Computed values

We ran LAK on CrRh3 in Pm-3m and found that its average DOS within approximately ±0.4 eV of the Fermi level is 1.126 states/eV per atom, its spin polarisation near the Fermi level is 25.19 % and its largest atomic spin magnetic moment is 3.199 Bohr magnetons.

When a neutral Cu interstitial in MnS2 in Pm (24-atom cell) is calculated with LDA, the average DOS within approximately ±0.4 eV of the Fermi level is 0.489 states/eV per atom, the spin polarisation near the Fermi level is 6.88 %, the total magnetic moment per cell is 0.230 Bohr magnetons and the largest atomic spin magnetic moment is 2.726 Bohr magnetons.

When PdAu3In3Sn3 in P3m1 is calculated with SCAN+rVV10 (remark: doubtful), the average DOS within approximately ±0.4 eV of the Fermi level is 0.298 states/eV per atom.

When Pt substituting for Fe in Sc3FeC3 in Cmcm (1 in 4) is calculated with HSE06, the average DOS within approximately ±0.4 eV of the Fermi level is 0.258 states/eV per atom, the spin polarisation near the Fermi level is 35.06 %, the total magnetic moment per cell is 6.183 Bohr magnetons and the largest atomic spin magnetic moment is 2.519 Bohr magnetons.

We ran vdW-DF3-opt1 on In substituting for Au in Ta4AuC3 in P63/mmc (25% In) and found that its average DOS within approximately ±0.4 eV of the Fermi level is 0.361 states/eV per atom.

When silicon replacing carbon (Si_C) (next to 2 Nb, 3 Ta and 1 Ti) in Ta3Nb2TiC6 in P-1 (1 in 12) is calculated with PBEsol, the average DOS within approximately ±0.4 eV of the Fermi level is 0.337 states/eV per atom.

We ran TM on a neutral vacant copper site (Va_Cu) in Pd7Cu in Fm-3m (32-atom cell) (remark: doubtful) and found that its average DOS within approximately ±0.4 eV of the Fermi level is 1.409 states/eV per atom.

When Mg3Y3CuSi2 in P-62m is calculated with r²SCAN+SOC, the average DOS within approximately ±0.4 eV of the Fermi level is 0.328 states/eV per atom.

When carbon replacing phosphorus (C_P) in CrPd5P in P4/mmm (1 in 4) is calculated with PBEsol+SOC, the average DOS within approximately ±0.4 eV of the Fermi level is 0.707 states/eV per atom, the total magnetic moment per cell is 12.89 Bohr magnetons, the largest atomic spin magnetic moment is 3.117 Bohr magnetons and the largest orbital moment magnitude on any atom is 0.023 Bohr magnetons.

When LaYGaAl in F-43m is calculated with LDA, the average DOS within approximately ±0.4 eV of the Fermi level is 0.554 states/eV per atom.

We ran r2SCAN on PuPb2 in I41/amd and found that its average DOS within approximately ±0.4 eV of the Fermi level is 1.236 states/eV per atom, its spin polarisation near the Fermi level is 58.82 % and its largest atomic spin magnetic moment is 5.253 Bohr magnetons.

We ran r²SCAN+rVV10 on tantalum replacing niobium (Ta_Nb) in Ba3Nb2O7 in I4/mmm (1 in 4) and found that its average DOS within approximately ±0.4 eV of the Fermi level is 0.253 states/eV per atom.

We ran PBEsol on neutral aluminum on the rhodium site (Al_Rh) in RhCo3Al4 in P4/mmm (32-atom cell) (remark: doubtful) and found that its average DOS within approximately ±0.4 eV of the Fermi level is 0.495 states/eV per atom, its spin polarisation near the Fermi level is 3.33 % and its total magnetic moment per cell is 0.981 Bohr magnetons.

When CaAu6Ge2 in P4/mmm is calculated with r²SCAN+SOC, the average DOS within approximately ±0.4 eV of the Fermi level is 0.299 states/eV per atom.

We ran HSE06 on vanadium replacing gold in A15 Ta3Au (1 in 8) and found that its average DOS within approximately ±0.4 eV of the Fermi level is 0.773 states/eV per atom.

When a neutral vacant silicon site (Va_Si) (12-fold site) in Ti2MoC2Si in P3m1 (48-atom cell) is calculated with r²SCAN+rVV10, the average DOS within approximately ±0.4 eV of the Fermi level is 0.417 states/eV per atom.

We ran r2SCAN on Ta3MoW4B4 in Amm2 and found that its average DOS within approximately ±0.4 eV of the Fermi level is 0.389 states/eV per atom and its energy relative to the composition-weighted average of TaWB and MoWB in their P4/mbm forms is -6.905 meV per atom.

When a neutral In-on-Mg antisite (site 3 of 3) in Mg5In in Cmmm (36-atom cell) is calculated with LDA, the average DOS within approximately ±0.4 eV of the Fermi level is 0.405 states/eV per atom.

When a neutral vacant hafnium site (Va_Hf) (site 2 of 2) in Hf4NbC5 in C2/m (30-atom cell) is calculated with PBEsol (remark: doubtful: it relaxed to a cell whose proportions differ from the given one's by over 8%), the average DOS within approximately ±0.4 eV of the Fermi level is 0.252 states/eV per atom.

When Mg3Y3RhAgAu in P-6 is calculated with LDA, the average DOS within approximately ±0.4 eV of the Fermi level is 0.763 states/eV per atom.

When gadolinium replacing hafnium (Gd_Hf) in HfSi2 in C2/c (1 in 10) is calculated with HSE06, the average DOS within approximately ±0.4 eV of the Fermi level is 0.182 states/eV per atom, the spin polarisation near the Fermi level is -0.48 %, the total magnetic moment per cell is 7.041 Bohr magnetons and the largest atomic spin magnetic moment is 7.078 Bohr magnetons.

We ran r²SCAN+rVV10 on a neutral Te vacancy in Ti3Te2 in I4/mmm (45-atom cell) and found that its average DOS within approximately ±0.4 eV of the Fermi level is 0.828 states/eV per atom.

When germanium replacing antimony (Ge_Sb) in Pt6CuSb in Fm-3m (1 in 4) is calculated with r2SCAN, the average DOS within approximately ±0.4 eV of the Fermi level is 0.697 states/eV per atom.

When CsCl-type RhAl is calculated with PBEsol, the average DOS within approximately ±0.4 eV of the Fermi level is 0.331 states/eV per atom.

We ran HSE06 on La2MnZnN in P4/mmm and found that its average DOS within approximately ±0.4 eV of the Fermi level is 0.458 states/eV per atom and its largest atomic spin magnetic moment is 3.463 Bohr magnetons.

We ran PBEsol on zirconium replacing tantalum (Zr_Ta) in TaWN in P4/nmm (1 in 8) and found that its average DOS within approximately ±0.4 eV of the Fermi level is 0.275 states/eV per atom.

When yttrium replacing indium (Y_In) (6-fold site) in Ni2In3 in P-3m1 (1 in 18) is calculated with OFR2, the average DOS within approximately ±0.4 eV of the Fermi level is 0.350 states/eV per atom.

When aluminum replacing arsenic (Al_As) in Ba4AsSe2 in Cmcm (25% Al) is calculated with PBEsol, the average DOS within approximately ±0.4 eV of the Fermi level is 0.615 states/eV per atom.

When a neutral Zr interstitial in Zr3GaC2 in P63/mmc (36-atom cell) is calculated with LDA, the average DOS within approximately ±0.4 eV of the Fermi level is 0.278 states/eV per atom.

We ran r²SCAN+SOC on a neutral C interstitial in Hf3GaN2 in P63/mmc (48-atom cell) and found that its average DOS within approximately ±0.4 eV of the Fermi level is 0.339 states/eV per atom.

When phosphorus replacing carbon (P_C) (next to 5 Al) in Al4Zr2C5 in R-3m (20% P) is calculated with PBEsol, the average DOS within approximately ±0.4 eV of the Fermi level is 0.141 states/eV per atom.

We ran HSE06 on chromium replacing iron (Cr_Fe) (site 2 of 5) in Fe7CoB4 in Amm2 (1 in 21) and found that its average DOS within approximately ±0.4 eV of the Fermi level is 0.284 states/eV per atom, its spin polarisation near the Fermi level is -23.67 %, its total magnetic moment per cell is 60.19 Bohr magnetons and its largest atomic spin magnetic moment is 3.146 Bohr magnetons.